First-principles data

We ran DFT-HSE06 on Be on Ga's site next to Be on Ga's site in wurtzite GaN (space group P63mc) (remark: the host may rearrange around Be_Ga–Be_Ga(+1)) and found that its metastable transition level above valence band (+1/0) is 0.66 eV and its metastable transition level below conduction band (+1/0) is 2.53 eV. We ran r2SCAN+U on a (001)-oriented Co3Cr4(PO4)6 surface (space group P-1) (O-terminated, with Cr, O and P beneath) and found that its surface energy is 0.82 J/m2. We ran r2SCAN+rVV10 with HSE06 band edges on S on Tl's site in Tl2SiS3 (space group P-1) (site 2i at 0.06 0.11 0.17, in the growth that favours it most) and found that its formation energy with Fermi level in mid gap is 0.95 eV. We ran r2SCAN with HSE06 band edges on F replacing O in wollastonite-type CaGeO3 (on the 2i (0.23, 0.64, 0.54) site) and found that its zero phonon line (hole capture at charge -1) is 3.17 eV, its relaxation energy (hole capture at charge -1) is 1.49 eV, its mean phonon energy (hole capture at charge -1) is 50 meV, its lower bound on the Huang Rhys factor (hole capture at charge -1) is 29.8, its classical barrier to nonradiative capture (hole capture at charge -1) is 0.47 eV and its emission peak if radiative (hole capture at charge -1) is 1.68 eV.